Simulation summary

With r2SCAN-L, we obtain for a neutral Sc vacancy (site 2 of 3) in Sc5GaN6 (Pmmm) (48-atom cell) (remark: doubtful: the moment doesn't fit the electron count, so bands are partly filled on this k-mesh) a calculated max. energy gap near E$_{F}$ of 0.846 eV and a calculated gap between the highest occupied and lowest unoccupied levels of 0.000 eV. Calculations on Te substituting for I in Zr2IBr5 (Amm2) (1 in 4) with r2SCAN+D3(BJ)-ATM yield a substitution energy of 0.64 eV.